According to r2SCAN+rVV10, C9H10Cl2CuN2 (space group P-1, No. 2) has a calculated band gap of 1.36 eV.
According to DFT-r2SCAN, Zn2Ru2CaC (space group P4/mmm, No. 123) has a bulk modulus B0 of 143 GPa.
According to DFT-r2SCAN, NiErC2 (space group Amm2, No. 38) has an interband part of Im ε(ω) at a photon energy of 0.5 eV of 3.5, an interband part of Im ε(ω) at a photon energy of 0.75 eV of 5.4, an interband part of Im ε(ω) at a photon energy of 1 eV of 5.5, an interband part of Im ε(ω) at a photon energy of 1.25 eV of 6.5, an interband part of Im ε(ω) at a photon energy of 1.5 eV of 9.1 and an interband part of Im ε(ω) at a photon energy of 2 eV of 16.
According to DFT-r2SCAN, YFe4Si2 (space group Pnnm) has a product of resistivity and electron mean free path along the least favourable axis of 21.6 ×10⁻¹⁶ Ω m² and a spin polarisation of the current of 66 %.
At the DFT-r2SCAN level, InRu5Sc6 (space group Immm, No. 71) shows a number of electrons in occupied 5p states per In atom of 2.5 and a centroid of the occupied In 5p PDOS (EF = 0) of -2.40 eV.
At the DFT-r2SCAN level, BaRuO5 (space group R-3c) shows an E_above_hull of 126 meV per atom, an atomization energy per atom of 4.65 eV/atom and a crystallographic density Dx of 4.56 g/cm^3.
According to DFT-r2SCAN, Zr3Gd4O12 (space group P-1, No. 2) has a Curie–Weiss θ of -13 K.
According to r2SCAN+rVV10, Ag2CaBaSb2 (space group P-3m1, No. 164) has a Sb NQCC (absolute value) of 156 MHz and a highest zero-field quadrupole resonance frequency of the Sb nuclei of 46.9 MHz.
According to DFT-r2SCAN, Rb2BaPu3O12 (space group R-3m) has an E_above_hull of 33 meV per atom, an atomization energy per atom of 5.21 eV/atom, a crystallographic density Dx of 6.42 g/cm^3 and an energy of formation including the spin-orbit interaction of -2.669 eV/atom.
According to DFT-r2SCAN, CuNiFe2Cr8S16 (space group R3m) has a dNN(Ni–S) of 2.26 Å, a dNN(Fe–S) of 2.27 Å, a dNN(Cu–S) of 2.29 Å and a dNN(Cr–S) of 2.37 Å.
At the DFT-r2SCAN level, AgPdO2 (space group C2/m) shows a conduction-band effective mass of 0.50 m_0.
At the DFT-r2SCAN level, Pt2MgGe (space group Cmcm, No. 63) shows an unscreened plasma frequency of 5.01 eV, a Fermi-surface rms average of vF of 8.35 ×10⁵ m/s, an electrical resistivity times electron MFP of 16.9 ×10⁻¹⁶ Ω m², a min. plasma freq. of 3.75 eV, a maximum plasma frequency of 5.87 eV and a resistivity–mean free path product along the best axis of 12.0 ×10⁻¹⁶ Ω m².
According to DFT-r2SCAN, Rh6CrSc (space group P4/mmm, No. 123) has a number of electrons in occupied 3d states per Sc atom of 1.8, a centroid of the occupied Sc 3d PDOS (EF = 0) of -2.61 eV, a number of electrons in occupied 3d states per Cr atom of 4.9, a centroid of the occupied Cr 3d PDOS (EF = 0) of -2.33 eV, a number of electrons in occupied 4d states per Rh atom of 8.2 and a centroid of the occupied Rh 4d PDOS (EF = 0) of -2.79 eV.
At the DFT-r2SCAN level, Eu2Os3B5 (space group C2) shows a Fermi-level DOS projected onto Eu 5d orbitals (per eV per Eu atom) of 0.37, a Fermi-level DOS projected onto Eu 4f orbitals (per eV per Eu atom) of 1.40, a Fermi-level DOS projected onto Os 5d orbitals (per eV per Os atom) of 0.43 and a Fermi-level DOS projected onto B 2p orbitals (per eV per B atom) of 0.12.
According to DFT-r2SCAN, AuCuSb (space group P4/nmm, No. 129) has a DOS at the Fermi level of 0.39 per eV per atom.
At the DFT-r2SCAN level, Ca2SiB2O7 (space group P-42_1m, No. 113) shows an electron density-of-states effective mass of 0.61 m_0, an effective DOS Nc (T = 300 K) of 1.2e+19 cm⁻³, an energy difference between the first and second conduction bands of 0.48 eV, an effective mass of holes of 7.4 m_0, a m*_DOS,h of 16 m_0 and a hole effective density of states (Nv) at room temperature of 1.6e+21 cm⁻³.